DFT-PBEsol predicts that Ru adatom (single) on Ru(0001), top layer Ru_3Ag in composition (remark: the added element's arrangement is assumed) has an energy change on exchange with a surface atom of -1.593 eV. r²SCAN+rVV10 gives a Ru adatom on Cu(110) (remark: the adatom is metastable, as it's lower once it enters or rearranges the surface) an energy change on exchange with a surface atom of -0.199 eV. r²SCAN+rVV10 predicts that a single Cu adatom on Ga-substituted Ta(110) (Ga in 1/4 of the top layer) (remark: the added element's arrangement is assumed) has an energy change on exchange with a surface atom of 0.085 eV. r²SCAN+rVV10 predicts that a single Ru adatom on Ga-substituted Mo(110) (Ga in 1/4 of the top layer) (remark: the added element's arrangement is assumed) has an energy change on exchange with a surface atom of -0.637 eV. r²SCAN+rVV10 predicts that a single Ru adatom on W(110) with Mg in a quarter of its top layer (remark: the added element's arrangement is assumed) has an energy change on exchange with a surface atom of -0.811 eV.